First-principles data

[r2SCAN on r2SCAN+rVV10 geometries] freestanding ZrO2 membrane with (010) faces and 6 cation layers, derived from the polar oIII polymorph (Pca2_1), Y-doped in the outermost cation plane, 2 Zr replaced and 1 O removed per 2×1 cell of 54 Å², no adsorbates, polar axis c (remark: not checked against measurements): solution energy relative to bixbyite Y2O3 and monoclinic ZrO2 = 0.016 eV per Y, doping-induced shift of the dopant-side vacuum level relative to the far-side vacuum level = -1.53 eV